First-principles data

copper zinc silicon selenide (space group Pmn2_1)
functional: PET-OMat-S (machine-learned potential)
volume: 21.8 Å3/atom

Ti8Re (space group I4/mmm)
functional: PET-OMat-S (machine-learned potential)
remark: without LO-TO splitting
maximum zone-center phonon frequency (no LO-TO splitting): 269 cm^-1

Ti3CrC4 (space group R-3m)
functional: SevenNet-0 (machine-learned potential)
compression modulus: 285 GPa

Ca3PtPd8 (space group R-3m)
functional: AM05
remark: doubtful: it includes the strain energy of another functional's geometry
enthalpy of formation: -0.54 eV/atom